Computed values

## BiSbS<sub>3</sub>, isolated sheet
PBEsol results
CBM depth below vacuum: 5.22 eV